Simulation summary

NaScO₂(0001) [R3̄m] on SiO₂(101̄0) [P3₂21] | r2SCAN+rVV10 with HSE06 band edges | band offset VBM(NaScO₂) − VBM(SiO₂): 2.41 eV | band offset CBM(NaScO₂) − CBM(SiO₂): 0.331 eV
Sb₂Te₃(0001) [R3̄m] on MgAl₂C₂(0001) [P3̄m1] | r2SCAN+rVV10 with HSE06 band edges | band offset VBM(Sb₂Te₃) − VBM(MgAl₂C₂): 0.0401 eV | band offset CBM(Sb₂Te₃) − CBM(MgAl₂C₂): -2.27 eV
K₂Te(111) [Fm3̄m] on MoSe₂(0001) [P6₃/mmc] | r2SCAN+rVV10 with HSE06 band edges | band offset VBM(K₂Te) − VBM(MoSe₂): 0.571 eV | band offset CBM(K₂Te) − CBM(MoSe₂): 1.95 eV
RbF(100) [Fm3̄m] on BaSnO₃(100) [Pm3̄m], fit 3 | r2SCAN+rVV10 with HSE06 band edges | band offset VBM(RbF) − VBM(BaSnO₃): -2.77 eV | band offset CBM(RbF) − CBM(BaSnO₃): 2.39 eV
P21/c As2S3(010) on P-3m1 CaMg2As2(0001) | r2SCAN+rVV10 with HSE06 band edges | band offset VBM(As₂S₃) − VBM(CaMg₂As₂): -1.54 eV | band offset CBM(As₂S₃) − CBM(CaMg₂As₂): -0.675 eV
Bi₂S₃(100) [Pnma] on LaOF(101) [P4/nmm], fit 2 | r2SCAN+rVV10 with HSE06 band edges | band offset VBM(Bi₂S₃) − VBM(LaOF): 1.12 eV | band offset CBM(Bi₂S₃) − CBM(LaOF): -3.65 eV
NaBiO₃(0001) [R3̄] on CdTe(111)B [F4̄3m] | r2SCAN+rVV10 with HSE06 band edges | band offset VBM(NaBiO₃) − VBM(CdTe): -3.15 eV | band offset CBM(NaBiO₃) − CBM(CdTe): -1.80 eV
Ag₂GeO₃(010) [P2₁2₁2₁] on MgSb₂O₆(101) [P4₂/mnm] | r2SCAN+rVV10 with HSE06 band edges | band offset VBM(Ag₂GeO₃) − VBM(MgSb₂O₆): 2.12 eV | band offset CBM(Ag₂GeO₃) − CBM(MgSb₂O₆): 0.0858 eV
La₂O₂Te(102) [I4/mmm] on CaS(100) [Fm3̄m] | r2SCAN+rVV10 with HSE06 band edges | band offset VBM(La₂O₂Te) − VBM(CaS): 1.22 eV | band offset CBM(La₂O₂Te) − CBM(CaS): 0.444 eV
AlN(0001)B [P6₃mc] on Ca₂Pt₃O₈(0001) [R3̄m], fit 2 | r2SCAN+rVV10 with HSE06 band edges | band offset VBM(AlN) − VBM(Ca₂Pt₃O₈): 0.841 eV | band offset CBM(AlN) − CBM(Ca₂Pt₃O₈): 3.52 eV
Sr₃As₄(110) [Fdd2] on BaSnO₃(100) [Pm3̄m] | r2SCAN+rVV10 with HSE06 band edges | band offset VBM(Sr₃As₄) − VBM(BaSnO₃): 2.84 eV | band offset CBM(Sr₃As₄) − CBM(BaSnO₃): 1.39 eV
Ga₂AsP(100) [P4̄m2] [zincblende (110)] on SrIn₂O₄(001) [Pnma] | r2SCAN+rVV10 with HSE06 band edges | band offset VBM(Ga₂AsP) − VBM(SrIn₂O₄): 3.07 eV | band offset CBM(Ga₂AsP) − CBM(SrIn₂O₄): 1.34 eV